First-principles data

r2SCAN+rVV10 predicts that Sn2Li2TeSe2 [R-3m, #166] has a net magnetic moment μ of 0.0 μ_B/atom. DFT (r2SCAN) gives the (110) surface of Mg2As2O7 [P21/c] an E_vac − E_VBM of 8.0 eV. r2SCAN+rVV10 gives K4MgO3 [P-1] a net magnetic moment μ of 0.0 μ_B/atom. r2SCAN+rVV10 predicts that Bi15MoAs8S12 [P3m1] has a density of 7.54 g/cm3, an E_compound − E_competing phases of 118 meV per atom and an atomisation energy per atom of 3.13 eV/atom. hybrid DFT (HSE06) predicts that Al7KSi2F30 [R-3m, #166] has a theoretical band gap Eg of 9.3 eV. a fit to the RPA's screening (on r2SCAN's bands) gives GaSbO4 [I41md, #109] an inverse screening radius of 1.47 Å⁻¹. DFT (r2SCAN) gives hydrogen in an interstitial position in AlMo3B8 [P6/mmm, #191] an E_bind (single H interstitial) of -1.97 eV, a relaxation volume of one H interstitial of 8.3 Å³ and a change in the cell's net magnetic moment due to a single hydrogen interstitial of 0.00 μ_B. DFT (r2SCAN) gives a (130)-oriented Ca3SbN surface [Cmcm, #63] a vacuum work function of 2.7 eV. DFT (r2SCAN) predicts that Ru3Th [Pmma, #51] has a modulus of rigidity (G) of 68 GPa and a Young's modulus of elasticity of 177 GPa. DFT (r2SCAN) gives a (20-3)-oriented IrSn10Mg6SbO30 surface [Cm, #8] (remark: may be polar) a surface energy γ of 1.2 J/m². r2SCAN with spin-orbit coupling predicts that ZnMg2Rb3As3 [Pmmn, #59] has a relative weight of the Rashba component in the r2SCAN conduction-band-edge spin texture of 0.00 % and a r2SCAN VBM valley splitting of 0.000 meV. HSE06+D3 predicts that Ga2HgS4 [I-4, #82] has a net magnetic moment μ of 0.0 μ_B/atom. DFT (r2SCAN) gives a (170)-oriented Ir2Nb3B4 surface [Immm, #71] a vacuum work function of 4.6 eV. DFT (r2SCAN) predicts that a (201)-oriented ScHgO2 surface [C2/m, #12] has an E_vac − E_VBM of 6.3 eV. r2SCAN+rVV10 predicts that a (010)-oriented Pt3Ba3Li3Cs surface [Cmcm, #63] has a surface energy γ of 0.1 J/m². r2SCAN+U predicts that Cr8O21 [P-1, #2] has an E_f of -1.7 eV/atom. When Cr8O21 (P-1) is measured, the formation enthalpy is -4677.7 kJ/mol (298 K).